First-principles data

Crystal, Space group, Theory, Calculated band gap [eV]
Rb5NaF6, C2/m, hybrid DFT (HSE06), 7.60
Ba2OAtF, C2/m, hybrid DFT (HSE06), 4.04